DFT results

Within mBJ, rhombohedral AlN (R3m) is found to have a hole mass (harmonic mean over directions) of 0.828 m_e. CdZn6Se7 (R3m) was studied in r2SCAN, where its hole mass (harmonic mean over directions) equals 0.442 m_e. Within PBEsol, monoclinic Y₂LuScS₆ (C2/m) is found to have a hole mass (harmonic mean over directions) of 0.630 m_e. Within optB88-vdW, spinel CdAl₂O₄ (4 GPa) (remark: doubtful) is found to have a hole mass (harmonic mean over directions) of 0.752 m_e. Within LDA, monoclinic Ga₂Al₂NP₃ (Cm) (biaxially strained by +1% in the (100) plane) is found to have a hole mass (harmonic mean over directions) of 0.244 m_e. orthorhombic Li₆TaBiO₈ (Fmm2) (uniaxial strain ε = -2% along [010]) was studied in r2SCAN+SOC (remark: doubtful), where its hole mass (harmonic mean over directions) equals 2.658 m_e. Within r2SCAN, ilmenite-type ZnSnO₃ (R3̄) (uniaxial strain ε = -3% along [0001]) is found to have a hole mass (harmonic mean over directions) of 2.984 m_e, an energy relative to the unstrained cell of 6.222 meV/atom and a uniaxial stress, positive in tension of -5.519 GPa. tetragonal AuInS₂ (P4₂/m) ((001)-plane biaxial strain: +1%, cell clamped out of plane) was studied in r2SCAN (remark: doubtful: it relaxed to a cell whose proportions differ from the given one's by over 8%), where its hole mass (harmonic mean over directions) equals 2.053 m_e, its energy relative to the unstrained cell equals 0.146 meV/atom and its mean in-plane stress, positive in tension equals 0.136 GPa.